DFT results

GaIrTaLi [F-43m] was studied in r2SCAN with the gap of HSE06, with independent particles, where its max. principal RI (λ = 1550 nm) equals 4.19.
Zn3CdSb2Te3 [P2221] was studied in r2SCAN+rVV10 with the gap of HSE06, with independent particles, where its max. principal RI (λ = 1550 nm) equals 3.13.
Within r2SCAN+rVV10 with the gap of HSE06, with independent particles, Hg3Mo8Se16 [R3m] is found to have a max. principal RI (λ = 1550 nm) of 3.87.
Within r2SCAN+rVV10 with the gap of HSE06, with independent particles, WBSe3 [P-3m1] is found to have a max. principal RI (λ = 1550 nm) of 3.43.
Cd2MgGeTe2Se2 [P3m1] was studied in r2SCAN+rVV10 with the gap of HSE06, with independent particles, where its max. principal RI (λ = 1550 nm) equals 3.26.